Sr3Ga3Si2SbO14 [P321, No. 150]; GGA-PBEsol; mean electron effective mass 0.43 electron masses
Li2SrAsP [I4mm, No. 107]; PET-MAD-S 1.6 (machine-learned potential); elastic constant C44 45.56 GPa; Poisson's ratio (Hill average) 0.142; longitudinal speed of sound in a polycrystal 5.411 km/s; transverse speed of sound in a polycrystal 3.496 km/s; elastic Debye temperature 424.6 K